Computed values

| compound | case | method | remark | result |
|---|---|---|---|---|
| the aqueous cleavage of the Al-Sb bond of AlCl2(H2O)-SbH2 (a cluster model of AlSb) by HCl | 3 further explicit waters, etchant at 1 mol/L, its parts already together, direct path with no adduct | ωB97M-V/SMD//B3LYP-D4 | this method missed its lab check; includes the metal's uptake of water; the metal may hold too few waters | E_el(reactant complex) − E_el(separated reactants) -54.2 kJ mol⁻¹; hydrogen-transfer TS1 electronic energy relative to separated reactants 2.8 kJ mol⁻¹; electronic energy of the intermediate relative to the separated reactants (with the bond whole and no new group other than water on the metal) -122.0 kJ/mol; electronic energy of the second transition state relative to the separated reactants (Al-Cl forms and Al-Sb breaks) -65.0 kJ/mol; E_el(product complex) − E_el(separated reactants) -129.2 kJ mol⁻¹ |
| aqueous W-O scission with HF2⁻ as the etching species (WO2(OH)-OWO2OH cluster for WO3) | microsolvated by 2 extra waters, 1 mol/L etchant, metal binds the entering ligand first | ωB97M-V/SMD//B3LYP-D4 | this method missed its lab check; includes the metal's uptake of water; the metal may hold too few waters; forms with a further bridge, which can be much lower, were left out | E_el(reactant complex) − E_el(separated reactants) -118.2 kJ mol⁻¹; electronic energy of TS1 (W–F bond formation) relative to the isolated reactants -113.2 kJ mol⁻¹; ΔE_el(INT1, bond intact, new non-aqua ligand on the metal) vs. separated reactants -139.0 kJ mol⁻¹; relative electronic energy of TS2 (W-F forming and H transfer) vs. separated reactants -122.7 kJ mol⁻¹; second-intermediate electronic energy (bond not yet cleaved, incoming non-water group coordinated to the metal, zero at infinitely separated reactants) -181.4 kJ mol⁻¹; E_el(product complex) − E_el(separated reactants) -149.0 kJ mol⁻¹ |
| the aqueous cleavage of the Si-N bond of SiF3-N(SiH3)2 (a cluster model of silicon nitride) by HF | no further explicit waters, etchant at 1 mol/L, associative path | ωB97M-V/SMD//B3LYP-D4 | this method missed its lab check | E_el(reactant complex) − E_el(separated reactants) -7.2 kJ mol⁻¹; electronic energy of TS1 (Si–F bond formation and H transfer) relative to the separated reactants 63.2 kJ mol⁻¹; electronic energy change on forming the intermediate adduct from the isolated reactants -73.4 kJ mol⁻¹; ΔE(TS2, Si–N cleavage) relative to separated reactants -56.4 kJ mol⁻¹; E_el(product complex) − E_el(separated reactants) -57.7 kJ mol⁻¹ |
| splitting of the Ti–N bond of TiF3-NH2 (a molecular model of the oxidised surface of titanium nitride) on reaction with HF in water | microsolvated by 3 extra waters, 1 mol/L etchant, metal binds the entering ligand first | ωB97M-V/SMD//B3LYP-D4 | this method missed its lab check; includes the metal's uptake of water; the metal may hold too few waters | E_el(reactant complex) − E_el(separated reactants) -161.2 kJ mol⁻¹; electronic energy of TS1 (Ti–F bond formation and H transfer) relative to the separated reactants -128.3 kJ mol⁻¹; relative electronic energy of the intermediate with the bond uncleaved and a new ligand other than water at the metal center (separated reactants = 0) -203.1 kJ mol⁻¹; ΔE(TS2, Ti–N cleavage) relative to separated reactants -135.6 kJ mol⁻¹; E_el(product complex) − E_el(separated reactants) -212.2 kJ mol⁻¹ |
| the aqueous cleavage of the Si-Si bond of SiH(OH)-SiH2 in the ring SiH(OH)(SiH2)4 (a cluster model of amorphous silicon) by OH⁻ | 3 further explicit waters, etchant at 1 mol/L, associative path | ωB97M-V/SMD//B3LYP-D4 | this method missed its lab check | E_el(reactant complex) − E_el(separated reactants) -86.7 kJ mol⁻¹; electronic energy of TS1 (Si–O bond formation and H transfer) relative to the separated reactants -37.3 kJ mol⁻¹; electronic energy of the first intermediate (adduct) relative to the separated reactants -76.6 kJ mol⁻¹; electronic energy of the second intermediate (bond cleaved, new group on the central atom) relative to the separated reactants -104.3 kJ mol⁻¹; electronic energy of TS3 (H transfer) relative to the separated reactants -79.5 kJ mol⁻¹; E_el(product complex) − E_el(separated reactants) -178.2 kJ mol⁻¹ |
| aqueous cleavage of the Si-Si bond of SiF-Si at a corner of a ten-atom cage cut from silicon and capped with H, as on a (111) face (a cluster model of silicon) by water (helped by NH3) | 3 added explicit waters, c(etchant) = 1 mol/L, along the associative path | ωB97M-V/SMD//B3LYP-D4 | this method missed its lab check | E_el(reactant complex) − E_el(separated reactants) -29.7 kJ mol⁻¹; electronic energy of TS1 (Si–O bond formation and H transfer) relative to the separated reactants -10.0 kJ mol⁻¹; electronic energy of the first intermediate (adduct) relative to the separated reactants -53.0 kJ mol⁻¹; electronic energy of the second intermediate (bond cleaved, new group on the central atom) relative to the separated reactants -40.1 kJ mol⁻¹; electronic energy of TS3 (H transfer) relative to the separated reactants 0.0 kJ mol⁻¹; E_el(product complex) − E_el(separated reactants) -117.8 kJ mol⁻¹ |
| aqueous-phase attack of the OH⁻ ion that cleaves the Si–N bond of Si(OH)3-NHSiH3 (a cluster representing silicon nitride) | 4 added explicit waters, c(etchant) = 1 mol/L, along the associative path | ωB97M-V/SMD//B3LYP-D4 | this method missed its lab check | E_el(reactant complex) − E_el(separated reactants) -85.5 kJ mol⁻¹; electronic energy of TS1 (Si–O bond formation and H transfer) relative to the separated reactants -34.3 kJ mol⁻¹; electronic energy of the first intermediate (adduct) relative to the separated reactants -73.6 kJ mol⁻¹; electronic energy of the hydrogen-transfer transition state (TS2) referenced to the infinitely separated reactants -34.3 kJ mol⁻¹; ΔE_elec of INT2 (adduct) vs. separated reactants -49.5 kJ mol⁻¹; electronic energy of TS3 (Si–N bond cleavage and H transfer) relative to separated reactants -44.3 kJ mol⁻¹ |
| water-induced Si–Si bond scission in the SiH(SiH3)2-SiH3 cluster model of silicon in aqueous solution | microsolvated by 6 additional waters, in pure water, associative channel | ωB97M-V/SMD//B3LYP-D4 | this method missed its lab check | E_el(reactant complex) − E_el(separated reactants) -24.9 kJ mol⁻¹; electronic energy of TS1 (Si–O bond formation and 2 H transfers) relative to the separated reactants 61.5 kJ mol⁻¹; electronic energy change on forming the intermediate adduct from the isolated reactants 56.9 kJ mol⁻¹; ΔE(TS2) relative to separated reactants, Si-Si bond cleavage with H transfer 87.3 kJ mol⁻¹; E_el(product complex) − E_el(separated reactants) -68.6 kJ mol⁻¹ |